Computed values

a-InGaZnO4 obtained at a quenching rate of 270 K ps⁻¹, Zn atom (neighbours O at 1.87, 2.00 and 2.12 Å; H at 1.64 Å; nearest metal Ga at 2.95 Å; 1.64 Å from the defect) at interstitial H (charge -1; as H on metal; nearest metals Zn at 1.6 Å, In at 2.1 Å, Ga at 2.3 Å, Ga at 2.9 Å and Ga at 3.0 Å) by HSE06 ΔSCF on r²SCAN geometries (remark: not checked against measurements; a learned potential made the glass; usually not the lowest form at this charge; without the cell's charged background, about 0.2 eV higher per unit of positive charge) => core-level Zn 2p binding-energy shift (relative to its element's mean in the defect-free film) 0.02 eV